## tetragonal Ga6LaPd in P4/mmm
MACE-MPA-0 (machine-learned potential) results
enthalpy of formation: -0.5 eV per atom

## cubic AgNb in Pm-3m
DFT (PBE) results
remark: doubtful: it includes the strain energy of another functional's geometry
enthalpy of formation: 0.5 eV per atom

## SnCSi2S8 in P3m1
SevenNet-l3i5 (machine-learned potential) results
enthalpy of formation: 0.2 eV per atom

## tetragonal AgDyO2 in I41/amd
r2SCAN meta-GGA results
enthalpy of formation: -2.3 eV per atom

## cubic OSeTi in F-43m
DFT (PBE) results
enthalpy of formation: -1.0 eV per atom

## orthorhombic NbO6Pb2Sb in Pmm2
MACE-MPA-0 (machine-learned potential) results
enthalpy of formation: -1.7 eV per atom

## orthorhombic AlGa6Sb7 in Imm2
DFT-LDA results
remark: doubtful: it includes the strain energy of another functional's geometry
enthalpy of formation: -0.1 eV per atom

## monoclinic silver aluminum ditelluride in Pm
DFT-LDA results
remark: doubtful: it includes the strain energy of another functional's geometry
enthalpy of formation: 0.0 eV per atom

## monoclinic C11Si in Cm
PET-OMat-S (machine-learned potential) results
enthalpy of formation: 0.3 eV per atom

## GeSnO2 in P21/m
rev-vdW-DF2 results
enthalpy of formation: -1.3 eV per atom

## indium oxide chloride, two-dimensional (2D) nanosheet
DFT (PBEsol) results
enthalpy of formation: -1.5 eV per atom

## monoclinic NiSi4Ti3 in Pm
RPBE results
enthalpy of formation: -0.5 eV per atom

## orthorhombic NbSi4Ti3 in Pmmm
DFT (PBEsol) results
enthalpy of formation: -0.6 eV per atom

## rhombohedral Cs6I4O in R-3c
LAK results
remark: doubtful: it includes the strain energy of another functional's geometry
enthalpy of formation: -1.7 eV per atom

## monoclinic HfO8TiZr2 in P2, P2 order with 75% unlike pairs
WC results
remark: doubtful: it includes the strain energy of another functional's geometry
enthalpy of formation: -3.4 eV per atom

## monoclinic AlAsGaSb in Cm
DFT (PBEsol) results
enthalpy of formation: -0.2 eV per atom